Li2ReBr6 (P-31m) by r²SCAN (remark: not the ground state; doubtful) -> hole mass (harmonic mean over directions) 1.456 m_e
Ga2Se2Te (I41md), +1.5% biaxial strain in the (001) plane, other dimensions held by PBEsol -> hole mass (harmonic mean over directions) 0.403 m_e, energy relative to the unstrained cell 2.180 meV/atom, mean in-plane stress, positive in tension 0.924 GPa
FrCs2Ag3Sb2 (R-3m) by r²SCAN -> hole mass (harmonic mean over directions) 0.721 m_e, shear modulus (Hill average) 7.30 GPa, Young's modulus (Hill average) 19.29 GPa, elastic constant C11 27.12 GPa, elastic constant C12 11.41 GPa
urea phase IV (CH4N2O) by rVV10 -> hole mass (harmonic mean over directions) 2.860 m_e
Ca2GaNbO6 (I4/m) by mBJ (remark: doubtful) -> hole mass (harmonic mean over directions) 2.314 m_e
C9H10As2 (P2_1) by rVV10 (remark: doubtful) -> hole mass (harmonic mean over directions) 3.139 m_e
V2OH2F2 (C2/c), applied [010]–[001] shear of +1.2% by r2SCAN+rVV10 (remark: doubtful) -> hole mass (harmonic mean over directions) 3.785 m_e
MgNa2SnS4 (P-42m) by PBEsol (remark: doubtful: two programs disagree under PBEsol) -> hole mass (harmonic mean over directions) 1.428 m_e
cubic double perovskite ScPb2TaO6, at 12 GPa by AM05 -> hole mass (harmonic mean over directions) 0.427 m_e
TlGaF6 (R-3) by HSE06 (remark: doubtful) -> hole mass (harmonic mean over directions) 2.068 m_e
C12H28NiP2Se4 (P2_1/c), at 6 GPa by HSE06 (remark: doubtful) -> hole mass (harmonic mean over directions) 5.695 m_e
Hf2GeSiO8 (I-4), (001) biaxial strain, ε = +1.5% by PBEsol (remark: doubtful) -> hole mass (harmonic mean over directions) 2.837 m_e
Cu2ZnSiS2Te2 (C2) by PBEsol -> hole mass (harmonic mean over directions) 0.319 m_e, median energy of the optical transitions 3.911 eV
ordered P2Te0.25Se2.75 (P1) by r2SCAN+D3(BJ) (remark: doubtful) -> hole mass (harmonic mean over directions) 0.822 m_e
CBr2Se4 (Pna2_1), -0.75% uniaxial deformation along [010] by rVV10 (remark: doubtful: it relaxed to a cell whose proportions differ from the given one's by over 8%) -> hole mass (harmonic mean over directions) 3.615 m_e, energy relative to the unstrained cell 0.080 meV/atom, uniaxial stress, positive in tension -0.115 GPa
zinc metasilicate (ZnSiO3) (R32), (0001) biaxial strain, ε = -0.5% by PBEsol+D3 (remark: doubtful) -> hole mass (harmonic mean over directions) 1.275 m_e
CdHg2Zn2S5 (R3m), at 4 GPa by PBEsol -> hole mass (harmonic mean over directions) 0.190 m_e
Sr2CoAl2O6 (C2/m) by r²SCAN (remark: doubtful) -> hole mass (harmonic mean over directions) 8.795 m_e
C7H6N2 (P21), at 1.5 GPa by r²SCAN (remark: doubtful) -> hole mass (harmonic mean over directions) 5.013 m_e
LiH3O2 (C2/m), (001) biaxial strain, ε = -0.75% by r2SCAN-L -> hole mass (harmonic mean over directions) 3.461 m_e
K3Ag2AuAs2 (P2_1/m) by r²SCAN -> hole mass (harmonic mean over directions) 0.501 m_e, energy relative to the C2/m order 4.569 meV/atom
platinum(II) sulfide (PtS) (P4_2/m), applied [100]–[001] shear of +2.25% by r²SCAN (remark: doubtful) -> hole mass (harmonic mean over directions) 0.701 m_e
C14H12Cl6Si2 (P-1) by rVV10 (remark: doubtful: the cell isn't fully relaxed) -> hole mass (harmonic mean over directions) 5.740 m_e
CsHgTlCl6 (P312), +2% uniaxial deformation along [11-20] by AM05 (remark: doubtful) -> hole mass (harmonic mean over directions) 8.314 m_e
VS2H (R3m) by rMS-RPBEl -> hole mass (harmonic mean over directions) 2.700 m_e
LuAlH6 (R-3m), at 4 GPa by PBEsol (remark: doubtful) -> hole mass (harmonic mean over directions) 0.358 m_e
Ba2UCdO6 (Fm-3m) by r²SCAN (remark: doubtful) -> hole mass (harmonic mean over directions) 1.166 m_e
Ag2POF5 (Imm2), at the lattice parameters of Ag2AsOF5 by SOGGA (remark: doubtful) -> hole mass (harmonic mean over directions) 6.119 m_e
SrAgAuSiTe3Se (P1) by PBEsol -> hole mass (harmonic mean over directions) 0.316 m_e
Al2SeSCl2 (Pm), -1.2% uniaxial deformation along [010] by TASK -> hole mass (harmonic mean over directions) 0.825 m_e, median energy of the optical transitions 9.667 eV
perovskite KNiF3 (Pm-3m), +0.75% biaxial strain in the (001) plane by PBEsol (remark: doubtful) -> hole mass (harmonic mean over directions) 7.928 m_e
LaAgSeTe (R-3m) by r²SCAN -> hole mass (harmonic mean over directions) 0.675 m_e